Compound & Symmetry & Case & Theory & VBM depth below vacuum [eV] \\
\hline
AgAlSiSe4 & I-4 & (001) surface, ending in half a plane of Al over 2 Se, from the bulk band edges & r2SCAN+rVV10 & 6.0 \\
Mn3(PO4)2 & P21/c & (10-2) surface, ending in O over MnO, from the bulk band edges & r2SCAN+U & 6.5 \\
ZnCrF6(0001) surface & R-3, #148 & outermost layer half a plane of Zn, subsurface 3 F, from the bulk band edges & HSE06 & 11.0 \\
Ca3Mn2Si3O12(110) surface & I41/a, #88 & outermost layer half a plane of O, subsurface 3 O, from the bulk band edges & r2SCAN+U & 5.8 \\
Cu2MgO4(211) surface & I41/a, #88 & outermost layer O, subsurface O and MgO, from the bulk band edges & HSE06 & 7.8 \\
PbFCl-type LaSF(100) surface & - & outermost layer half a plane of LaSF, subsurface LaSF, from the bulk band edges & HSE06 & 6.1 \\
BaMg2OsH8(001) surface & P42/mmc, #131 & outermost layer half a plane of BaH2, subsurface H, from the bulk band edges & HSE06 & 4.7 \\
Ba4Zr3TiO12 & P4/mmm & (101) surface, ending in half a plane of BaO over TiO2, from the bulk band edges & r2SCAN & 5.5 \\
Li2CuW2O8(101) surface & P-1, #2 & outermost layer Li, subsurface O and O, from the bulk band edges & HSE06 & 7.5 \\
CrO2F2(001) surface & P21/c, #14 & outermost layer F, subsurface O, from the bulk band edges & HSE06 & 10.2 \\
K2Cu(CO3)2(100) surface & Fdd2, #43 & outermost layer O, subsurface KCO, O and Cu, from the bulk band edges & r2SCAN & 5.4 \\
Mg2CdZnS4(101) surface & I-42m, #121 & outermost layer half a plane of S, subsurface Cd, from the bulk band edges & HSE06 & 6.5 \\
MgMn2Se3(010) surface & Immm, #71 & outermost layer MgMn2Se3, subsurface MgMn2Se3, from the bulk band edges & HSE06 & 5.2 \\
Cs6GaSb3(10-1) surface & P21/m, #11 & outermost layer Cs, subsurface 2 Cs, Sb, Cs and 2 Sb, from the bulk band edges & HSE06 & 2.0 \\
La2NiO4 & I4/mmm & (101) surface, ending in NiO over O, from the bulk band edges & r2SCAN+U & 4.5 \\
spinel Cu2GeO4(110) surface & I41/amd, #141 & outermost layer half a plane of Cu2O4, subsurface Ge, Cu2O4, Ge, Cu2O4, Ge and Cu2O4, from the bulk band edges & HSE06 & 8.8 \\